Relaxed structures from a DFT study of these cases:
- 1,2-ethanedithiol adsorbed on amorphous Si3N4 with 4.3 NH2 and 4.3 NH per nm²
- the reaction ethanedithiol → C2H5S2* + H* (by S-H scission, opening one of the surface's Si-N bonds; ethanedithiol = 1,2-ethanedithiol) on amorphous Si3N4 with 4.3 NH2 and 4.3 NH per nm²
- the reaction NH2* + ethanedithiol → C2H5S2* + NH3 (ethanedithiol = 1,2-ethanedithiol) on amorphous Si3N4 with 4.3 NH2 and 4.3 NH per nm²

They can include metastable forms and reference structures, such as a clean host or a free molecule. Learned potentials proposed many of the starting structures, and made any amorphous part.

A slab (C2H34N46S2Si31), relaxed in r2SCAN+rVV10 with the first 39 atoms held:
115
Lattice="10.7284 0 0 0.5929 10.8538 0 0 0 27.5" pbc="T T F"
H 2.188 4.547 6
H 5.754 2.33 6.18
H 10.494 4.26 6.169
H 3.997 7.335 6.398
H 6.981 8.052 6.418
H 3.483 2.948 6.589
H 6.258 10.457 6.727
H 5.228 4.858 6.786
Si 1.007 4.578 6.898
H 1.956 8.568 7.009
H 10.335 1.802 7.178
N 3.734 6.919 7.282
Si 5.192 1.868 7.478
N 3.711 2.662 7.536
N 8.811 6.255 7.483
H 2.967 10.382 7.474
N 5.474 0.144 7.553
H 8.732 0.884 7.606
H 11.187 8.916 7.608
N 0.959 6.191 7.706
Si 7.428 7.49 7.714
N 8.138 0.096 7.828
Si 4.791 5.75 7.882
Si 2.231 7.385 7.867
N 10.335 8.554 8.019
N 1.193 3.546 8.276
Si 10.277 6.88 8.401
N 3.258 10.443 8.433
Si 10.619 2.415 8.501
N 6.178 6.616 8.522
Si 6.696 0.455 8.708
N 6.376 2.136 8.84
Si 2.89 3.427 8.774
Si 9.291 9.658 8.783
Si 8.696 4.95 8.914
N 7.897 8.588 8.904
N 9.094 3.269 8.985
N 3.942 4.813 9.137
N 2.371 7.853 9.543
Si 2.266 0.795 9.618
N 0.544 1.136 9.555
Si 3.49 9.259 9.629
Si 7.499 3.028 9.838
N 9.791 5.974 9.783
N 7.274 4.739 9.889
N 3.07 2.267 10.011
N 4.983 8.625 10.003
Si 6.641 8.917 10.042
Si 6.426 6.199 10.218
N 7.099 10.533 10.344
N 9.642 10.537 10.307
Si 3.922 5.086 10.825
N 3.436 10.559 10.809
Si 10.525 0.269 10.884
Si 1.97 7.051 11.096
N 7.025 7.592 11.11
N 5.012 6.276 11.243
N 2.296 5.329 11.274
Si 10.023 5.744 11.436
N 7.8 2.459 11.457
Si 8.424 10.346 11.506
Si 3.648 2.447 11.64
N 4.623 3.788 11.615
Si 4.719 7.935 11.619
N 0.964 9.677 11.588
N 10.519 4.112 11.772
N 0.387 7.037 11.759
N 3.039 7.978 12.137
N 4.741 1.274 12.266
N 10.488 1.356 12.26
Si 9.444 2.776 12.263
N 8.969 8.863 12.329
Si 4.389 10.704 12.267
Si 1.43 4.246 12.379
Si 10.636 8.568 12.389
H 5.116 4.002 12.48
N 8.704 6.015 12.494
Si 6.466 1.775 12.554
N 2.207 2.691 12.614
Si 7.925 7.52 12.556
N 5.257 9.273 12.598
Si 2.145 9.349 12.805
N 7.382 0.379 12.9
Si 1.263 1.36 13.237
H 8.62 5.358 13.261
N 2.928 10.814 13.299
H 5.744 9.115 13.472
N 6.273 2.944 13.789
H 7.931 10.69 13.756
N 9.119 3.236 13.908
N 0.857 8.799 13.857
N 1.32 4.883 13.984
H 7.112 3.434 14.08
H 1.171 5.88 14.061
N 7.136 7.699 14.071
H 9.911 3.742 14.303
H 8.881 2.482 14.54
H 6.726 6.907 14.544
H 5.641 2.774 14.556
H 2.025 4.579 14.64
H 0.983 8.077 14.554
H 7.58 8.344 14.72
H 3.479 1.989 15.049
H 9.852 9.783 15.066
S 0.657 1.645 15.309
N 9.001 9.894 15.619
H 2.483 10.451 15.615
H 8.385 0.018 15.893
S 4.178 1.359 16.015
C 1.568 0.394 16.281
H 9.145 9.371 16.476
H 1.423 10.85 16.983
C 2.737 0.977 17.056
H 2.434 1.868 17.609
H 3.103 0.24 17.776
